HSE06 predicts that BaIrF₆ in R3̄ has a calculated minimum direct band gap of 2.24 eV.
HSE06 predicts that Th₄N₄S₃ in Amm2 has a calculated minimum direct band gap of 2.86 eV and a calculated Eg (with SOC) of 2.65 eV.
r²SCAN+U gives Li₆CuB₄O₁₀ in P1̄ a calculated minimum direct band gap of 3.18 eV.
HSE06 gives AgCuZn₂Au₂Si₂Te₈ in P2 a calculated minimum direct band gap of 1.06 eV.